r2SCAN predicts that an O atom (bonded to 1 In and 2 Ga; 3.89 Å from the defect) at interstitial H (charge +1; as a hydroxyl; nearest metals Ga at 2.5 Å, In at 2.6 Å, In at 2.8 Å, Zn at 2.8 Å and Ga at 2.8 Å) in InGaZnO$_4$ in the amorphous state (remark: not checked against measurements; a learned potential made the glass; without the cell's charged background, about 0.2 eV higher per unit of positive charge; with the core hole its sign may differ) has an initial-state O 1s core-level binding energy shift relative to the O average in the defect-free film of 0.56 eV and an initial-state O 1s core-level shift (CLS) from the same atom's binding energy in the pristine structure of 0.00 eV.